Simulation summary

[harmonic transition-state theory on optB88-vdW//rev-vdW-DF2] reaction Co(cyclo[C(CHCH3)CHCHCHCH])(EtCp)* → Co(EtCp)* + cyclo[C(CHCH3)CHCHCHCH]* on Al/Co-terminated CoAl(110) (remark: the same calculation in rev-vdW-DF2 missed its lab check on barriers; no saddle, as the path falls straight to the products): log10 k_fwd (s⁻¹) at 200 °C = 12.0, log10 k_fwd (s⁻¹) at 300 °C = 12.2, log10 k_fwd (s⁻¹) at 400 °C = 12.4, log₁₀(k_−1/s⁻¹), reverse step, per site with θ = 1 for each reacting adsorbate, T = 300 °C = 0.5
[harmonic transition-state theory on optB88-vdW//rev-vdW-DF2] the reaction TiCl4* + SiI3* → TiCl3* + SiClI3* on Si/Ti-terminated C54-TiSi2(131) (axes a < b < c) (remark: the same calculation in rev-vdW-DF2 missed its lab check on barriers; the saddle has no imaginary mode on a rigid slab; close to its periodic image, so may depend on the cell's size; a much lower path may exist; a reactant or product has no intact minimum; further bonds break past the saddle): log₁₀(k1/s⁻¹), forward step, per site with θ = 1 for each adsorbed reactant, T = 200 °C = -2.5, log₁₀(k1/s⁻¹), forward step, per site with θ = 1 for each adsorbed reactant, T = 300 °C = 0.2, log₁₀(k1/s⁻¹), forward step, per site with θ = 1 for each adsorbed reactant, T = 400 °C = 2.1
[harmonic transition-state theory on RPBE//rev-vdW-DF2] reaction Me-amd* → CH3NC(CH3)NCH2* + H* on Al-terminated NiAl(100), Me-amd: N,N'-dimethylacetamidinate: log10 k_fwd (s⁻¹) at 200 °C = 6.1, log10 k_fwd (s⁻¹) at 300 °C = 7.3, log10 k_fwd (s⁻¹) at 400 °C = 8.1, log₁₀(k_−1/s⁻¹), reverse step, per site with θ = 1 for each reacting adsorbate, T = 300 °C = 2.5
[harmonic transition-state theory on r2SCAN+rVV10//rev-vdW-DF2] reaction Ir(C2H4)2(Cp)* → Ir(C2H4)(Cp)* + C2H4* on Ir(111) precovered with 5.6 CO per nm², simulation cell of 1.61 nm² in the surface plane (remark: the same calculation in rev-vdW-DF2 missed its lab check on clean surfaces' barriers; DFT didn't follow the whole path; may be too fast, as any rise to the separated fragments isn't counted): log10 k_fwd (s⁻¹) at 200 °C = -1.0, log10 k_fwd (s⁻¹) at 300 °C = 1.2, log10 k_fwd (s⁻¹) at 400 °C = 2.8, log10 of the reactive sticking coefficient at 300 °C, neglecting site blocking by the layer = -6.6
[harmonic transition-state theory on optB88-vdW//rev-vdW-DF2] reaction Ru(CH3)Cp(CO)2* → Ru(cyclo[CCHCHCHCH])(CH3)(CO)2* + H* on Ru(0001) precovered with 7.5 CO per nm², simulation cell of 1.59 nm² in the surface plane (remark: the same calculation in rev-vdW-DF2 missed its lab check on clean surfaces' barriers; may be too fast, as any rise to the separated fragments isn't counted): log10 k_fwd (s⁻¹) at 200 °C = 6.0, log10 k_fwd (s⁻¹) at 300 °C = 7.2, log10 k_fwd (s⁻¹) at 400 °C = 8.1, log10 of the reactive sticking coefficient at 300 °C, neglecting site blocking by the layer = 0.0
[harmonic transition-state theory on rev-vdW-DF2] the reaction SiFI3* → SiFI2* + I* on Si-terminated HfSi(210) (axes b < c < a) (remark: this method missed its lab check on barriers; an adsorbate has partly split; it probably has a faster way to split; no saddle, as the path falls straight to the products): log10 k_fwd (s⁻¹) at 200 °C = 11.7, log10 k_fwd (s⁻¹) at 300 °C = 11.7, log10 k_fwd (s⁻¹) at 400 °C = 11.8
[harmonic transition-state theory on r2SCAN+rVV10//rev-vdW-DF2] dissociation of adsorbed H₂O into adsorbed OH and H on the Rh(111) surface precovered with 1.9 MeCp ligands per nm², simulation cell of 1.57 nm² in the surface plane (remark: the same calculation in rev-vdW-DF2 missed its lab check on clean surfaces' barriers; the slab's lower magnetic state isn't used): log10 k_fwd (s⁻¹) at 200 °C = 5.7, log10 k_fwd (s⁻¹) at 300 °C = 6.7, log10 k_fwd (s⁻¹) at 400 °C = 7.4, log₁₀(k_−1/s⁻¹), reverse step, per site with θ = 1 for each reacting adsorbate, T = 300 °C = 5.4, log10 of the reactive sticking coefficient at 300 °C, neglecting site blocking by the layer = -3.4
[harmonic transition-state theory on optB88-vdW//rev-vdW-DF2] bond-breaking step MoOF₄* → MoF₄* + oxygen adatom on molybdenum (110) with a preadsorbed NH density of 10.7 nm⁻², simulation cell of 1.12 nm² in the surface plane (remark: the same calculation in rev-vdW-DF2 missed its lab check on clean surfaces' barriers; the barrier may be too high, as the path starts above the reactants' lowest state; the layer rearranges into a higher form than its reference, and a lower one may exist; no saddle, and the path may rise further; may be too fast, as any rise to the separated fragments isn't counted): log10 k_fwd (s⁻¹) at 200 °C = 2.6, log10 k_fwd (s⁻¹) at 300 °C = 4.4, log10 k_fwd (s⁻¹) at 400 °C = 5.7, log10 of the reactive sticking coefficient at 300 °C, neglecting site blocking by the layer = 0.0
[harmonic transition-state theory on optB88-vdW//rev-vdW-DF2] the reaction Al(dmap)Cl* → Al(dmap)* + Cl* on Al/Cu-terminated η2-CuAl(001) (axes b < c < a), dmap: 1-dimethylamino-2-propoxide (remark: the same calculation in rev-vdW-DF2 missed its lab check on barriers; the saddle has no imaginary mode on a rigid slab): log10 k_fwd (s⁻¹) at 200 °C = 7.7, log10 k_fwd (s⁻¹) at 300 °C = 8.5, log10 k_fwd (s⁻¹) at 400 °C = 9.1, log₁₀(k_−1/s⁻¹), reverse step, per site with θ = 1 for each reacting adsorbate, T = 300 °C = 9.6
[harmonic transition-state theory on r2SCAN+rVV10//rev-vdW-DF2] SiH₂I₂* → SiHI₂* + H* step on Si-terminated CoSi₂(111) at an acetylacetonate (acac) precoverage of 3.4 nm⁻², 1.49 nm² cell, acac: acetylacetonate (remark: the same calculation in rev-vdW-DF2 missed its lab check on clean surfaces' barriers; the surface itself rearranges; the layer rearranges into a lower form than its reference; the layer has a lower arrangement that the search missed; counts from the reactant's rearranged layer; the top may be too high, as its layer is in a higher form than the reactant's): log10 k_fwd (s⁻¹) at 200 °C = -10.7, log10 k_fwd (s⁻¹) at 300 °C = -6.7, log10 k_fwd (s⁻¹) at 400 °C = -3.8
[harmonic transition-state theory on rev-vdW-DF2] formation of TaNCl₂* and CH₄* from Ta(CH₃)NCl₂* and H* on the nitrogen-terminated (10-11) facet of ε-TaN (remark: this method missed its lab check on barriers): log₁₀(k1/s⁻¹), forward step, per site with θ = 1 for each adsorbed reactant, T = 200 °C = -4.7, log₁₀(k1/s⁻¹), forward step, per site with θ = 1 for each adsorbed reactant, T = 300 °C = -1.6, log₁₀(k1/s⁻¹), forward step, per site with θ = 1 for each adsorbed reactant, T = 400 °C = 0.5, log₁₀(k_−1/s⁻¹), reverse step, per site with θ = 1 for each reacting adsorbate, T = 300 °C = 1.2
[harmonic transition-state theory on RPBE//rev-vdW-DF2] the reaction Ni(dmap)* → Ni* + dmap* on Al-terminated Ni2Al3(10-11), dmap: 1-dimethylamino-2-propoxide (remark: an earlier saddle may be higher): log10 k_fwd (s⁻¹) at 200 °C = 2.4, log10 k_fwd (s⁻¹) at 300 °C = 4.2, log10 k_fwd (s⁻¹) at 400 °C = 5.4, log₁₀(k_−1/s⁻¹), reverse step, per site with θ = 1 for each reacting adsorbate, T = 300 °C = 6.7